Simulation summary

We ran harmonic transition-state theory on RPBE//rev-vdW-DF2 on the reaction Mo((CH3)3CN)2(N(CH3)2)2* + H* → Mo((CH3)3CN)2(N(CH3)2)* + HN(CH3)2* on Mo(111) (remark: only an estimate, as no saddle converged) and found that its log10 of the forward rate constant in s⁻¹ (200 °C, per site at unit coverages) is 13.0, its log10 of the forward rate constant in s⁻¹ (300 °C, per site at unit coverages) is 13.1, its log10 of the forward rate constant in s⁻¹ (400 °C, per site at unit coverages) is 13.1 and its log10 of the backward rate constant in s⁻¹ (300 °C, per site at unit coverages) is -7.7.
When RhCl(PF₃)(a) → Rh(PF₃)(a) + Cl(a) on the Rh(211) facet is calculated with harmonic transition-state theory on optB88-vdW//rev-vdW-DF2 (remark: the same calculation in rev-vdW-DF2 missed its lab check on barriers), the log10 of the forward rate constant in s⁻¹ (200 °C) is 12.4, the log10 of the forward rate constant in s⁻¹ (300 °C) is 12.4, the log10 of the forward rate constant in s⁻¹ (400 °C) is 12.4 and the log10 of the backward rate constant in s⁻¹ (300 °C, per site at unit coverages) is 10.9.
We ran harmonic transition-state theory on RPBE//rev-vdW-DF2 on the surface reaction Si₂H₆(ads) + I(ads) → SiH₃SiH₂(ads) + HI(ads) on Cu(111) (remark: an adsorbate has partly split; close to its periodic image, so may depend on the cell's size; only an estimate, as no saddle converged) and found that its log10 of the forward rate constant in s⁻¹ (200 °C, per site at unit coverages) is -2.3, its log10 of the forward rate constant in s⁻¹ (300 °C, per site at unit coverages) is 0.4 and its log10 of the forward rate constant in s⁻¹ (400 °C, per site at unit coverages) is 2.3.
We ran harmonic transition-state theory on optB88-vdW//rev-vdW-DF2 on CH₃NH* → CH₃* + NH* on Ru(101̄1) (remark: the same calculation in rev-vdW-DF2 missed its lab check on barriers) and found that its log10 of the forward rate constant in s⁻¹ (200 °C) is 0.5, its log10 of the forward rate constant in s⁻¹ (300 °C) is 2.8, its log10 of the forward rate constant in s⁻¹ (400 °C) is 4.4 and its log10 of the backward rate constant in s⁻¹ (300 °C, per site at unit coverages) is -5.8.
We ran harmonic transition-state theory on r²SCAN+rVV10//rev-vdW-DF2 on the reaction SiHCl2* → SiCl2* + H* on Ni/Si-terminated NiSi(111) (remark: the same calculation in rev-vdW-DF2 missed its lab check on barriers) and found that its log10 of the forward rate constant in s⁻¹ (200 °C) is 9.8, its log10 of the forward rate constant in s⁻¹ (300 °C) is 10.3, its log10 of the forward rate constant in s⁻¹ (400 °C) is 10.6 and its log10 of the backward rate constant in s⁻¹ (300 °C, per site at unit coverages) is 4.7.
When C₂H₂(a) → 2 CH(a) over Ni(111) is calculated with harmonic transition-state theory on rev-vdW-DF2 (remark: this method missed its lab check on barriers), the log10 of the forward rate constant in s⁻¹ (200 °C) is 2.0, the log10 of the forward rate constant in s⁻¹ (300 °C) is 4.0, the log10 of the forward rate constant in s⁻¹ (400 °C) is 5.3, the log10 of the backward rate constant in s⁻¹ (300 °C, per site at unit coverages) is 6.5 and the log10 of the reaction probability per collision from the gas (300 °C) is 0.0.
When the reaction Al(C2H5)3* + NiCl2* → Al(C2H5)3Cl* + NiCl* on Al/Ni-terminated NiAl(110) is calculated with harmonic transition-state theory on optB88-vdW//rev-vdW-DF2 (remark: the same calculation in rev-vdW-DF2 missed its lab check on barriers; the saddle is only one stage's, and another may be higher; DFT didn't follow the whole path), the log10 of the forward rate constant in s⁻¹ (200 °C, per site at unit coverages) is 5.2, the log10 of the forward rate constant in s⁻¹ (300 °C, per site at unit coverages) is 6.8, the log10 of the forward rate constant in s⁻¹ (400 °C, per site at unit coverages) is 7.9 and the log10 of the backward rate constant in s⁻¹ (300 °C, per site at unit coverages) is 8.5.
When the reaction ScCp2Cl* → Sc(cyclo[CCHCHCHCH])CpCl* + H* on Al/Sc-terminated Al3Sc(111) is calculated with harmonic transition-state theory on r²SCAN+rVV10//rev-vdW-DF2 (remark: the same calculation in rev-vdW-DF2 missed its lab check on barriers), the log10 of the forward rate constant in s⁻¹ (200 °C) is 8.0, the log10 of the forward rate constant in s⁻¹ (300 °C) is 8.7, the log10 of the forward rate constant in s⁻¹ (400 °C) is 9.3, the log10 of the backward rate constant in s⁻¹ (300 °C, per site at unit coverages) is -0.3 and the log10 of the reaction probability per collision from the gas (300 °C) is 0.0.